Simulation summary

When interstitial Y in LaYTe3 (Cmcm) is calculated with r2SCAN+rVV10 with HSE06 band edges (remark: further charges may be stable), the ε(2+/3+) − Ev is 0.37 eV, the Ec − ε(2+/3+) is 0.20 eV, the ε(+/2+) − Ev is 0.48 eV, the Ec − ε(+/2+) is 0.09 eV, the ε(0/+) − Ev is 0.55 eV and the Ec − ε(0/+) is 0.02 eV.